TaAg2 (Cmcm) by hybrid DFT (HSE06) -> atomic volume 17.4 Å3/atom